Relaxed structures from a DFT study of Mn substituting for Ni at the (011) twin boundary in MnP-type NiSi

They can include metastable forms and reference structures, such as a clean host or a free molecule. Learned potentials proposed many of the starting structures, and made any amorphous part.

A bicrystal and its third vector (MnNi79Si80, net moment 1.2 μB), relaxed in r2SCAN:
160
Lattice="5.111 6.4961 -0.006 -5.111 6.4961 -0.007 0.0027 -0.0287 28.7177" pbc="T T T"
Ni 1.277 2.079 0.007
Ni -1.278 2.727 0.008
Ni -1.279 5.327 0.012
Ni 3.833 5.327 -0.001
Ni -3.834 5.976 0.006
Ni 1.277 5.975 -0.001
Ni 1.278 8.575 0.003
Ni -1.279 9.224 -0.006
Si -0.401 7.253 0.943
Si 0.4 10.501 0.95
Si -0.402 0.755 0.958
Si 0.401 4.006 0.951
Si -2.848 5.534 1.968
Si 2.265 5.536 1.961
Si -2.264 8.783 1.956
Si 2.846 8.783 1.963
Ni -1.219 4.207 2.693
Ni -3.893 7.456 2.678
Ni 1.217 7.456 2.686
Ni -1.219 10.703 2.678
Ni 1.315 3.659 3.07
Ni -1.316 6.905 3.061
Ni 3.795 6.906 3.072
Ni 1.314 10.154 3.068
Si 0.347 5.588 3.844
Si -0.349 8.835 3.838
Si 0.348 12.083 3.845
Si -0.348 2.34 3.85
Si -2.192 3.996 4.797
Si 2.924 3.992 4.789
Si -2.921 7.242 4.782
Si 2.187 7.243 4.791
Ni 1.242 2.695 5.583
Ni -1.241 5.942 5.593
Ni 3.869 5.942 5.582
Ni 1.239 9.191 5.585
Ni -1.319 2.113 5.936
Ni -3.794 5.36 5.939
Ni 1.319 5.359 5.927
Ni -1.317 8.607 5.925
Si 0.354 0.81 6.697
Si -0.358 4.058 6.705
Si 0.362 7.304 6.705
Si -0.364 10.554 6.699
Si -2.193 5.686 7.68
Si 2.926 5.69 7.667
Si -2.918 8.932 7.66
Si 2.19 8.935 7.667
Ni 1.243 4.383 8.441
Ni -1.24 7.636 8.438
Ni 3.871 7.642 8.446
Ni 1.234 10.88 8.443
Ni -1.31 3.795 8.778
Ni -3.811 7.039 8.763
Ni 1.326 7.048 8.784
Ni -1.31 10.297 8.78
Si 0.38 2.5 9.579
Si -0.366 5.747 9.576
Si 0.372 8.99 9.579
Si -0.382 12.249 9.604
Si -2.894 4.126 10.52
Si 2.213 4.144 10.529
Si -2.227 7.379 10.511
Si 2.927 7.325 10.555
Ni -1.236 2.817 11.273
Ni -3.845 6.04 11.313
Ni 1.199 6.053 11.305
Ni -1.24 9.281 11.27
Ni 1.331 2.277 11.694
Ni -1.341 5.512 11.681
Mn 3.757 5.474 11.738
Ni 1.357 8.747 11.673
Si -0.292 0.926 12.368
Si 0.256 4.171 12.416
Si -0.299 7.44 12.382
Si 0.302 10.653 12.406
Si -2.94 5.696 13.429
Si 2.133 5.702 13.423
Si -2.139 8.968 13.393
Si 2.968 8.959 13.399
Ni -1.272 6.981 14.348
Ni 3.839 6.966 14.321
Ni -3.818 7.628 14.349
Ni 1.273 3.72 14.355
Ni -1.276 4.374 14.402
Ni 1.281 7.631 14.37
Ni 1.291 10.216 14.364
Ni -1.282 10.875 14.387
Si -0.397 2.428 15.303
Si 0.405 5.701 15.307
Si -0.401 8.947 15.304
Si 0.406 12.198 15.302
Si -2.845 4.158 16.331
Si 2.272 4.152 16.313
Si -2.263 7.405 16.306
Si 2.853 7.396 16.294
Ni 1.222 2.236 17.037
Ni -1.212 5.482 17.045
Ni 3.898 5.478 17.037
Ni 1.227 8.729 17.031
Ni -1.309 2.778 17.422
Ni -3.791 6.032 17.433
Ni 1.325 6.031 17.422
Ni -1.311 9.275 17.428
Si -0.343 0.852 18.198
Si 0.351 4.102 18.194
Si -0.338 7.346 18.187
Si 0.353 10.595 18.196
Si -2.182 5.696 19.147
Si 2.928 5.693 19.14
Si -2.922 8.943 19.136
Si 2.194 8.942 19.136
Ni -1.236 3.745 19.944
Ni -3.866 6.993 19.932
Ni 1.247 6.993 19.938
Ni -1.236 10.241 19.934
Ni 1.32 4.331 20.279
Ni -1.311 7.581 20.268
Ni 3.798 7.579 20.275
Ni 1.323 10.826 20.278
Si -0.359 12.127 21.046
Si 0.367 2.382 21.053
Si -0.358 5.633 21.059
Si 0.369 8.879 21.053
Si -2.188 3.995 22.024
Si 2.923 3.995 22.02
Si -2.912 7.243 22.011
Si 2.199 7.243 22.019
Ni -1.234 2.048 22.797
Ni -3.868 5.296 22.798
Ni 1.243 5.296 22.793
Ni -1.234 8.544 22.785
Ni 1.319 2.632 23.134
Ni -1.31 5.881 23.14
Ni 3.801 5.88 23.134
Ni 1.32 9.129 23.134
Si 0.373 0.683 23.931
Si -0.363 3.931 23.937
Si 0.372 7.179 23.931
Si -0.362 10.427 23.925
Si -2.897 5.526 24.883
Si 2.214 5.527 24.878
Si -2.205 8.774 24.87
Si 2.907 8.774 24.877
Ni 1.245 3.597 25.649
Ni -1.235 6.846 25.642
Ni 1.245 10.093 25.65
Ni 3.876 6.846 25.65
Ni -1.333 4.145 26.04
Ni -3.769 7.393 26.027
Ni 1.343 7.393 26.035
Ni -1.333 10.641 26.028
Si -0.282 2.227 26.767
Si 0.292 5.475 26.76
Si -0.283 8.722 26.754
Si 0.294 11.97 26.76
Si -2.951 3.946 27.776
Si 2.158 3.945 27.769
Si -2.149 7.194 27.762
Si 2.961 7.195 27.77
